Simulation summary

third intermediate in the aqueous cleavage of the Si-O bond of SiF3-OSO2OH (a cluster model of SiO2 in sulfuric acid) by water (helped by H3PO4), 3 further explicit waters, etchant at 1 mol/L, associative path; at this point: adduct; B3LYP-D4/C-PCM; length of the Si–O bond to the leaving group 1.864 angstrom
Langmuir–Hinshelwood step Zn(C2H5)* + MoO2F2* → Zn(C2H5)F* + MoO2F* on Mo(110); harmonic transition-state theory on r²SCAN+rVV10//rev-vdW-DF2 (remark: the same calculation in rev-vdW-DF2 missed its lab check on barriers; only an estimate, as no saddle converged); log10(kf/s⁻¹) at 200 °C, per site at unit coverages 9.3; log10(kf/s⁻¹) at 300 °C, per site at unit coverages 10.0; log10(kf/s⁻¹) at 400 °C, per site at unit coverages 10.5; log10 of the reverse reaction rate per site in s⁻¹ at unit coverages and 300 °C 10.5
gas-phase dissociative electron attachment e⁻ + 1,3-C4H6 → CH2CHCHCH + H⁻, parent molecule: 1,3-butadiene; CCSD(T)//ωB97X-D3(BJ) (remark: not checked against measurements); thermochemical onset at 0 K 4.04 eV
amorphous In-Ga mixed oxide with a molar In-to-Ga ratio of 1:5, Ga atom (bonded to 4 O at 1.82 to 1.88 Å) (the 3rd highest in coupling of 3 such), pristine, quenched model 1; HSE06 on r²SCAN geometries (remark: such values missed their lab check; a learned potential made the glass); nuclear quadrupole coupling constant C_Q of ⁷¹Ga -20.9 MHz
reaction Ti(N(CH3)2)3Cp(g) + 4 AlH3(N(CH3)3)(g) → Al3Ti(s) + AlCp(g) + 4 N(CH3)3(g) + 3 HN(CH3)2(g) + 9/2 H2(g); ωB97M(2) with measured sublimation enthalpies and rev-vdW-DF2's formation energy of the solid (remark: the same calculation in ωB97M-V missed its lab check); ΔH_rxn(298 K) 1.86 eV
GeH⁺ formation via neutral loss of CF3 from GeH(CF3)⁺ in the gas phase; ωB97M-V//ωB97X-D3(BJ) (remark: not checked against measurements); ΔE_diss(0 K) 0.99 eV
film of HfO2 on SiO2-covered Si(001), O atom (bonded to 2 Si at 1.64 to 1.68 Å with an angle of 126°; 2.7 Å from the defect's centre; 1.8 Å into the amorphous SiO2 from the SiO2/HfO2 interface nearest the channel's lower face) at an O vacancy (charge 0; 1.3 Å into the amorphous SiO2 from the Si/SiO2 interface at the channel's lower face) in a stack; HSE06 ΔSCF (remark: atoms' shifts narrowly missed their lab check; one small model of the interface); shift in the oxygen 1s binding energy from its average in the interior of the amorphous SiO2 on the channel's upper face in the structure without the defect -0.11 eV
NH2/NH-terminated β-Si3N4(0001) with 6.0 NH2 nm⁻² and 6.0 NH nm⁻², C atom (in C6H18HfN3; bonded to 3 H and N; one of 6 alike) of the adsorbed product of the step N-H* + HfCp(NMe2)3 → N-Hf(NMe2)3* + CpH, coverage 0.67 × 10¹⁴ cm⁻²; r²SCAN on r²SCAN+rVV10 geometries (remark: the product may have lower forms); Bader charge on C in the ground state 0.36 e; Bader charge of C with the core hole (hole charge included) -0.77 e; Bader electron gain ΔN of the adsorbate in response to core ionization (overestimates the transferred charge) 0.11; difference between the highest and lowest initial-state C 1s shifts of like atoms 0.40 eV
amorphous In-Ga mixed oxide with a molar In-to-Ga ratio of 1:1, O atom (bonded to 4 In; 3.19 Å from the defect) at an O vacancy (charge +2; the missing O was bonded to 4 In; nearest metals In at 2.1 Å, In at 2.2 Å, In at 2.5 Å, In at 2.7 Å and Ga at 3.7 Å); r2SCAN (remark: not checked against measurements; a learned potential made the glass; without the cell's charged background, about 0.2 eV higher per unit of positive charge; with the core hole its sign may differ); initial-state O 1s core-level shift (CLS) from the mean O binding energy in the defect-free film 0.26 eV; change in the atom's initial-state O 1s binding energy on introducing the defect 0.09 eV
I⁻ formation from gaseous CHFClI by electron-induced ion-pair dissociation, leaving CHFCl⁺; CCSD(T)//ωB97X-D3(BJ) (remark: not checked against measurements); thermochemical onset at 0 K 7.51 eV
MgO (Fm-3m), Mn on Mg's site, neutral, 5 unpaired electrons, 1e20 defects/cm³; PBEsol (partly with r²SCAN force constants) + T-matrix and Boltzmann transport (remark: the same calculation in r2SCAN missed its lab check; leaves out scattering by the defect's spin or reorientation); average phonon-defect scattering rate at 2 THz 0.22 ns⁻¹; average phonon-defect scattering rate at 3 THz 1.7 ns⁻¹; average phonon-defect scattering rate at 4 THz 12 ns⁻¹; average phonon-defect scattering rate at 6 THz 140 ns⁻¹; average phonon-defect scattering rate at 8 THz 32 ns⁻¹; average phonon-defect scattering rate at 12 THz 48 ns⁻¹
cubic BAs (F-43m), interstitial N, charge +1, no free-carrier scattering, 1e20 defects/cm³; HSE06 (partly with r²SCAN force constants) + T-matrix and Boltzmann transport (remark: the same calculation in r2SCAN missed its lab check on dopants that give free carriers; from a small supercell, whose images affect the defect strongly; rough, as an atom is too loosely held to be harmonic); average phonon-defect scattering rate at 1.5 THz 0.71 ns⁻¹; average phonon-defect scattering rate at 2 THz 2.9 ns⁻¹; average phonon-defect scattering rate at 3 THz 94 ns⁻¹; average phonon-defect scattering rate at 4 THz 100 ns⁻¹; average phonon-defect scattering rate at 6 THz 54 ns⁻¹; average phonon-defect scattering rate at 8 THz 50 ns⁻¹
non-crystalline In–Ga–Zn oxide with [In]:[Ga]:[Zn] = 2:1:1, O atom (bonded to 2 In, 1 Ga and 1 Zn at 1.93 to 2.16 Å), pristine, quenched model 5; r²SCAN with semicore states (remark: such values missed their lab check; a learned potential made the glass); nuclear quadrupole coupling constant C_Q of ¹⁷O 1.62 MHz
the aqueous cleavage of the Si-N bond of Si(NH2)3-NH2 (a cluster model of silicon nitride) by HCl, 3 further explicit waters, etchant at 1 mol/L, its parts already together, direct path with no adduct; ωB97M-V/C-PCM//B3LYP-D4 (remark: this method missed its lab check; the change with temperature is unreliable; a lower path may exist; ωB97M-V's Si-N barriers are far below those from measured etch rates); log10 of the reaction rate per bond in 1/s from the Eyring equation at 80 °C with the preassociated etchant complex at 1 M 4.2
a-InGaZnO (In:Ga:Zn = 10:1:1) with one O atom replaced by N, O site, original bond lengths 1.87 Å (Ga), 2.19 Å (In), 2.31 Å (In); HSE06 (remark: a learned potential made the glass; not checked against measurements, and a related check on crystals missed; a single hole may be bound too weakly; one site in one model); (+/0) level's depth below the conduction band minimum 0.70 eV; (0/-) level's depth below the conduction band minimum 0.05 eV; (+/0) level relative to the valence band maximum 1.38 eV; (0/-) level relative to the valence band maximum 2.03 eV
ZrO2 (Pca21), Ru on Zr's site; DD-RSH-CAM (remark: less sure for a partly filled d or f shell); (+/0) level relative to the valence band maximum 2.52 eV; (+/0) level's depth below the conduction band minimum 3.95 eV; (0/-) level relative to the valence band maximum 3.21 eV; (0/-) level's depth below the conduction band minimum 3.26 eV; (-/2-) level relative to the valence band maximum 4.46 eV; (-/2-) level's depth below the conduction band minimum 2.01 eV